formula	space group	case	functional	remark	result
monoclinic KAgZnS2	No. 13	with the lattice vectors of KAgCdS2	r²SCAN	without LO-TO splitting	highest zone-center phonon frequency 345 cm-1
orthorhombic Na2CuAs	No. 63	-	HSE06	without LO-TO splitting	highest zone-center phonon frequency 288 cm-1
orthorhombic TaRu	No. 65	-	SCAN	-	density of states within about 0.4 eV of the Fermi level 0.739 states/eV per atom
orthorhombic SnNb3C2Ge2	No. 25	-	SOGGA	-	volume 17.8 Å³/atom